reaction SiH3CH3* → SiH2CH3* + H* on Si-terminated CoSi2(111) precovered with 3.4 acac per nm², 1.49 nm² cell, acac: acetylacetonate by harmonic transition-state theory on r2SCAN+rVV10//rev-vdW-DF2 (remark: the same calculation in rev-vdW-DF2 missed its lab check on clean surfaces' barriers; the layer has a lower arrangement that the search missed) → log10(s_r) at 300 °C, with s_r the reactive sticking coefficient without blocking by the layer -7.7
MoOCl4* → MoOCl3* + Cl* on I-precovered, Si-terminated Mo3Si(110) (5.2 I/nm²), in-plane cell area 1.35 nm² by harmonic transition-state theory on optB88-vdW//rev-vdW-DF2 (remark: the same calculation in rev-vdW-DF2 missed its lab check on clean surfaces' barriers; any barrier to entering the layer is left out; only an estimate, as no saddle converged; may be too fast, as any rise to the separated fragments isn't counted) → log10(s_r) at 300 °C, with s_r the reactive sticking coefficient without blocking by the layer 0.0
(CH3)2NNH2* → CH3N(CH2)NH2* + H* on Ru(0001) with 1.3 hfac ligands per nm² preadsorbed, 1.59 nm² cell, hfac: hexafluoroacetylacetonate by harmonic transition-state theory on r2SCAN+rVV10//rev-vdW-DF2 (remark: the same calculation in rev-vdW-DF2 missed its lab check on clean surfaces' barriers; any barrier to entering the layer is left out; may be too fast, as any rise to the separated fragments isn't counted) → log10(s_r) at 300 °C, with s_r the reactive sticking coefficient without blocking by the layer 0.0
the reaction Rh(EtCp)(cod)* → Rh(cod)* + (EtCp)* on Rh(211) precovered with 1.1 (EtCp) per nm², 1.78 nm² cell, cod: 1,5-cyclooctadiene by harmonic transition-state theory on rev-vdW-DF2 (remark: this method missed its lab check on clean surfaces' barriers; may be too fast, as any rise to the separated fragments isn't counted) → log10(s_r) at 300 °C, with s_r the reactive sticking coefficient without blocking by the layer 0.0